Calculated properties

| crystal | system | theory | remark | energy of the crystal that it was cut from relative to the bulk β (C2/m) phase [meV per cation] |
|---|---|---|---|---|
| free-standing α-Ga2O3(11-20) slab (corundum, R-3c) with 2 cation layers | indexed on a 5.0 × 5.0 × 13.4 Å cell, bare | one-shot HSE06 on r2SCAN+rVV10 orbitals and geometries | not checked against measurements | 72.4 |